{"compound": "amorphous multicomponent oxide with In, Ga and Zn cations in a mole ratio of 3:1:1", "system": "O atom (bonded to 3 In; to 3 In and 1 Ga without the defect; 2.58 Å from the defect) at an O vacancy (charge +2; the missing O was bonded to 4 In; nearest metals In at 2.2 Å, In at 2.6 Å, In at 2.7 Å, In at 3.1 Å and In at 3.6 Å)", "method": "r2SCAN", "remark": "such values missed their lab check; a learned potential made the glass", "¹⁷O quadrupolar coupling constant C_Q [MHz]": 5.32, "asymmetry η_Q of the quadrupole coupling tensor": 0.27}
{"compound": "(11-20) surface of 4H-SiC with H adsorbed on the remaining sites", "system": "reaction SiH2Cl* + H* → SiH2* + HCl(g) (elimination from an adsorbed fragment; the group's Cl leaves with the other site's H) at two bonded surface atoms (Si-SiH2Cl and C-H), 1.07 nm² cell", "method": "r²SCAN+rVV10", "remark": "the reference surface relaxed to a lower form", "TS bond length of the new Cl-H bond [Å]": 1.54, "TS bond length of the scissile Si-Cl bond [Å]": 2.75, "TS bond length of the scissile C-H bond [Å]": 1.58, "imaginary wavenumber of the transition state (lower limit) [cm⁻¹]": 949}
{"compound": "β-Si3N4(0001) with a mixed termination of 6.0 NH2 nm⁻² and 6.0 NH nm⁻²", "system": "etch step (*N)2(*NH)SiBr + HCl(g) → (*N)2(*NH)SiCl + HBr(g) (HCl replacing Br), 1.50 nm² cell", "method": "rev-vdW-DF2//r²SCAN+rVV10", "remark": "not checked against measurements", "overall reaction energy (isolated reactants to isolated products) [eV]": -0.02}
{"compound": "reaction Si3H8* + F* → SiH3SiH2SiH2* + HF* on Si-terminated PtSi(011) (axes b < a < c) precovered with 5.1 F per nm²", "system": "1.58 nm² cell", "method": "optB88-vdW//rev-vdW-DF2", "remark": "the same calculation in rev-vdW-DF2 missed its lab check on clean surfaces' barriers; the clean surface's value is doubtful", "difference in gas-referenced transition-state energy between the covered and clean surfaces (covered − clean) [eV]": 0.99}